Computed values

According to rev-vdW-DF2, the Nb_Si defect 1.4 Å beneath the Si-terminated MnP-type RhSi(011) surface (lattice parameters b < a < c) (remark: a whole plane shifted sideways, so it may depend on the slab's size) has a height of Nb above the clean surface's top atoms of -1.50 Å, a displacement of Nb from the lattice site of 0.53 Å, a distance from Nb to the nearest Rh of 2.49 Å, a distance from Nb to the nearest Si of 2.75 Å, a Bader charge of Nb of 1.33 e and a largest displacement of a host atom of 0.56 Å.